- amorphous In-Zn oxide (In:Zn = 1:5), Zn atom (bonded to 4 O; 2.87 Å from the defect) at interstitial H (charge +1; as a hydroxyl; nearest metals Zn at 2.3 Å, Zn at 2.4 Å, Zn at 2.4 Å, Zn at 2.5 Å and Zn at 2.9 Å): r2SCAN (remark: such values missed their lab check; a learned potential made the glass; includes a lasting rearrangement of the glass) ⁶⁷Zn quadrupolar coupling constant C_Q 12.3 MHz, electric field gradient asymmetry parameter 0.85
- transfer of one I atom from adsorbed cyclo[C(CH$_{2}$CH$_{3}$)(SiI$_{3}$)CHCHCHCH] to the surface, giving cyclo[C(CH$_{2}$CH$_{3}$)(SiI$_{2}$)CHCHCHCH]*, on the silicon-terminated (111) facet of NiSi$_{2}$: harmonic transition-state theory on RPBE//rev-vdW-DF2 (remark: the barrier may be too low, as DFT didn't follow the whole path) 300 °C reverse rate constant per site at unit coverages, log10(k/s⁻¹) -2.1, common logarithm of the reaction probability per molecule striking the surface from the gas at 300 °C -19.8
- a-Al$_{2}$O$_{3}$ functionalized with OH at 7.2 groups/nm², surface O atom (bonded to 2 Al, and to Ti of the adsorbate; 1.8 Å below the adsorbate-free surface's top heavy atom) beside intact adsorbed TiBr4, adsorption density 0.90 nm⁻²: r2SCAN on r2SCAN+rVV10 geometries (remark: one small patch, and a learned potential made the glass; the surface is metastable, as it has a lower form; partly dissociated, with a bond stretched by over 18%; a bond of the surface opens) ground-state Bader charge of O -1.50 e, Q$_{Bader}$ of O (final state, incl. core-hole charge) -0.90 e
- tetragonal P42/nmc HfO$_{2}$ with Sc substituting 6.25% of the cation sites and charge-compensating vacancies on 1.56% of the O sites, film constrained in plane to the (111) net of the polar phase, biaxially strained by +2%, own lowest-energy orientation, alloy modeled by one Hf$_{30}$Sc$_{2}$O$_{63}$ SQS: r2SCAN+rVV10 (remark: the tetragonal cell is distorted, and is tetragonal only on average) mean Bader charge on Sc atoms 2.11 e, mean Bader charge on Hf atoms 2.73 e, mean Bader charge on O atoms -1.37 e